Compound, System, Functional, Remark, Result
methylated amorphous SiO₂ with 2.8 Si-CH₃/nm² and 1.4 OH/nm² (model of SiOCH), "reaction O-H* + WCl5 → O-WCl4* + HCl, 1.45 nm² periodic slab, gas held at 10 Pa", transition-state theory on r2SCAN+rVV10, this method missed its lab check on sticking probabilities; one patch of a glass that a learned potential made; the slab may have a lower form, "log10 of the net rate per site in s⁻¹, ignoring competing reactions (150 °C) 2.6; log10 of the net rate per site in s⁻¹, ignoring competing reactions (250 °C) 1.8; log10 of the net rate per site in s⁻¹, ignoring competing reactions (350 °C) 1.3; log10 of the net rate per site in s⁻¹, ignoring competing reactions (450 °C) 1.0"
amorphous Si3N4 with 4.3 NH2 and 4.3 NH per nm², "reaction N-H* + Hf(NO3)4 → N-Hf(NO3)3* + HNO3 at a full inhibitor layer of acetic acid (bound by AcOH + NH2* → C2H3O2* + NH3; 4.3 per nm²), 1.16 nm² cell, gas at 10 Pa", transition-state theory on HSE06-D3(BJ)//r2SCAN+rVV10, "not checked against measurements; from a constrained structure, not a true saddle; its edge-sharing tetrahedra may be unusually reactive; one patch of a glass that a learned potential made; the slab has a lower form; with estimated vibrations", "log10 of the net rate per site in s⁻¹, ignoring competing reactions (150 °C) -13.4; log10 of the net rate per site in s⁻¹, ignoring competing reactions (250 °C) -11.5; log10 of the net rate per site in s⁻¹, ignoring competing reactions (350 °C) -10.3"